DFT results

tetragonal ordered Sn0.5Ge0.5O2 (I-4, no. 82) by MACE-MPA-0+D3(BJ) (machine-learned potential) => atomic volume 19 Å^3/atom